First-principles data

With PBEsol ΔSCF on r2SCAN geometries, we obtain for the La-Y pair (La_{Al}–Y_{Al}) in sapphire (alumina) (charge 0, atom: Y with 10 O at 2.04 to 3.06 Å, part of the defect) (remark: such values missed their lab check, which had only other elements) a ΔEB(Y 3d) relative to Y_Al (q = 0) of 0.07 eV.
Calculations on the Y-Cu pair (Y_{Hf}–Cuᵢ) in monoclinic hafnium oxide [No. 14] (charge 0, atom: Y with 7 O at 2.17 to 2.33 Å, part of the defect) with HSE06 ΔSCF on r2SCAN geometries (remark: such values missed their lab check, which had only other elements) yield a ΔEB(Y 3d) relative to Y_Hf (q = -1) of 0.37 eV.
Calculations on the Si-Y pair (Si_{Ge}–Y_{Ge}) in α-quartz germanium dioxide (charge -1, atom: Y with 4 O at 2.10 to 2.12 Å, part of the defect) with PBEsol ΔSCF on r2SCAN geometries (remark: such values missed their lab check, which had only other elements) yield a ΔEB(Y 3d) relative to Y_Ge (q = -1) of 0.02 eV.
Calculations on the Y-vacancy pair (Y_{Hf}–V_{O}) in ordered Hf₀.₅Zr₀.₅O₂ [No. 7] (polar orthorhombic phase, Hf and Zr in alternate (001) planes, charge -1, on the O site with 2 Hf at 2.12 to 2.24 Å and 2 Zr at 2.15 to 2.26 Å, atom: Y with 7 O at 2.17 to 3.03 Å, part of the defect) with HSE06 ΔSCF on r2SCAN geometries (remark: such values missed their lab check, which had only other elements) yield a ΔEB(Y 3d) relative to Y_Hf (q = -1) of -0.31 eV.
With PBEsol ΔSCF on r2SCAN geometries, we obtain for the Li-Y pair (Li_{Al}–Y_{Al}) in wurtzite aluminum nitride (charge -2, atom: Y with 5 N at 2.08 to 2.74 Å, part of the defect) (remark: such values missed their lab check, which had only other elements) a ΔEB(Y 3d) relative to Y_Al (q = 0) of -1.25 eV.